Simulation summary

Er2Rb3S6Sb(131) slab (C2/m, no. 12) by DFT-r2SCAN => surface energy 0.30 J/m²
As4LuSc3(100) slab (Pm-3m, no. 221) by DFT-r2SCAN => surface energy 0.74 J/m²
As2BaSn(102) slab (I-42d, no. 122) by r2SCAN+rVV10 (remark: perhaps lowered by a distortion) => surface energy 0.64 J/m²
ScTi4C5 (I4/m), (001) surface by DFT-r2SCAN => surface energy 1.70 J/m²
Br3LiPb3Se4Si(10-10) slab (P63, no. 173) by DFT-r2SCAN => surface energy 0.19 J/m²
Cu2MoO4(110) slab (Fddd, no. 70) by DFT-r2SCAN => surface energy 0.30 J/m²
Ni8GeSi7 (P-1), (1-10) surface, no spin by DFT-r2SCAN => surface energy 1.79 J/m²
MoTe(21-30) slab (P63/m, no. 176) by DFT-r2SCAN => surface energy 0.01 J/m²
As2NbNi4(101) slab (P42/mnm, no. 136), non-spin-polarized by DFT-r2SCAN => surface energy 1.51 J/m²
In3AlO6 (R3), (01-15) surface by DFT-r2SCAN (remark: may be polar) => surface energy 1.57 J/m²
Wadsley–Roth Nb9O25V(101) slab by DFT-r2SCAN => surface energy 0.88 J/m²
Co2GeTi(110) slab (Fm-3m, no. 225) by DFT-r2SCAN => surface energy 2.20 J/m²